amorphous InGaZnO4 (a-InGaZnO4), Ga atom (neighbours O at 1.82, 1.84 and 1.90 Å; nearest metal In at 3.11 Å; 1.85 Å from the defect) with the most spin in its sphere at an O vacancy (charge +1; the missing O was bonded to 2 In and 1 Ga; nearest metals Ga at 1.9 Å, In at 2.1 Å, In at 3.0 Å, Ga at 3.7 Å and Ga at 3.7 Å)
functional: HSE06 on r2SCAN geometries
remark: a learned potential made the glass; it may ionize in a larger cell; this form is never the stable one in HSE06
atomic s spin population ρ_s in the PAW sphere: 0.107 electrons
p-electron spin moment of the atom within its PAW sphere: 0.090 electrons
d-projected spin population within the atomic PAW sphere: 0.008 electrons